Simulation summary

* freestanding Hf0.5Zr0.5O2 membrane with (001) faces and 6 cation layers, derived from the monoclinic P21/c polymorph, Hf/Zr alternating planes, 2×1 cell, bare surfaces, 2 Lu_Hf and 1 V_O per 53 Å² cell, dopants in the surface cation layer of the face whose vacuum level was lower before doping: LDA on r2SCAN+rVV10 geometries (remark: the same calculation in r2SCAN+rVV10 missed its lab check) segregation energy from the film's middle (negative if favorable) -0.730 eV per Lu